[PET-OMat-S (machine-learned potential)] Ta2Mo2WCrN6 [Cm]: polycrystalline shear wave velocity = 4.139 km/s, θ_D from the mean sound velocity = 633.2 K
[PET-OMat-S (machine-learned potential)] CoPtNi3Cu2Al7 [Amm2]: polycrystalline shear wave velocity = 2.908 km/s, θ_D from the mean sound velocity = 415.6 K
[PET-OMAD-S (machine-learned potential)] ordered Cu2ZnSiTe3.5Se0.5 [P1]: polycrystalline shear wave velocity = 2.042 km/s, θ_D from the mean sound velocity = 231.3 K
[PET-OMAD-S (machine-learned potential)] Sb4In2SeS7Cl2 [P1]: polycrystalline shear wave velocity = 2.340 km/s, θ_D from the mean sound velocity = 275.6 K
[MACE-MPA-0 (machine-learned potential)] MgScPd5Pt [I212121]: polycrystalline shear wave velocity = 2.186 km/s, θ_D from the mean sound velocity = 288.9 K
[r²SCAN] BaCa2Zn11 [Immm]: polycrystalline shear wave velocity = 2.121 km/s, θ_D from the mean sound velocity = 264.8 K
[r²SCAN] Sr2VInAl2S8 [P-42m]: polycrystalline shear wave velocity = 2.506 km/s, θ_D from the mean sound velocity = 284.7 K
[HSE] Sr2CaLaTe4 [P2/m]: polycrystalline shear wave velocity = 2.172 km/s, θ_D from the mean sound velocity = 219.6 K
[SevenNet-l3i5 (machine-learned potential)] ordered YCu4Al0.5Ga1.5 [P-4m2]: polycrystalline shear wave velocity = 2.111 km/s, θ_D from the mean sound velocity = 286.7 K
[r²SCAN] K2Rb2CdP2 [R3m]: polycrystalline shear wave velocity = 1.696 km/s, θ_D from the mean sound velocity = 167.2 K
[PET-OMAD-S (machine-learned potential)] Y6Rh4Zn5Au [Amm2]: polycrystalline shear wave velocity = 2.107 km/s, θ_D from the mean sound velocity = 260.0 K
[HSE] CuAgMnSiS4 [I-4]: polycrystalline shear wave velocity = 2.464 km/s, θ_D from the mean sound velocity = 302.5 K